HISS run on CS2 [P42/mnm] (remark: doubtful) finished: hole mass (harmonic mean over directions) = 1.068 m_e
rSCAN run on RuIn₃ [P4₂/mnm] finished: hole mass (harmonic mean over directions) = 0.310 m_e